{"formula": "Ca2MnAs2", "sg": "Cmc21", "xc": "DFT (r2SCAN)", "single-axis rms displacement u_rms (Ca, 0 K) [Å]": 0.054, "single-axis rms displacement u_rms (Mn, 0 K) [Å]": 0.047, "single-axis rms displacement u_rms (As, 0 K) [Å]": 0.043}